First-principles data

| Crystal | System | Method | Remark | Result |
|---|---|---|---|---|
| decomposition of surface-bound MoCl₄ to surface-bound MoCl₃ and Cl on Mo(110) already carrying 5.3 Cl adatoms per nm² | surface cell area 1.12 nm² | RPBE//rev-vdW-DF2 | the layer rearranges into a higher form than its reference, and a lower one may exist; further bonds break past the saddle | transition-state energy referenced to the vapour-phase reactant -0.99 eV; change in apparent activation energy relative to the clean surface, both measured from the gas phase 2.44 eV |
| (010) surface of fluorinated β-Ga₂O₃, 11.6 F atoms/nm² | ligand transfer F* + SiHCl(CH3)2 → H* + SiFCl(CH3)2, which hands H to a top Ga atom (originally bonded to 3 F and 2 O), 1.37 nm² surface cell | RPBE//r2SCAN+rVV10 | not checked against measurements; the surface is metastable, as it has a lower form | reactant adsorption energy before reaction (negative means binding) -0.03 eV; energy of reaction between the separated reactants and the separated products -0.69 eV; reaction energy before product desorption, relative to the separated reactants -0.70 eV; energy to desorb the gaseous product 0.01 eV |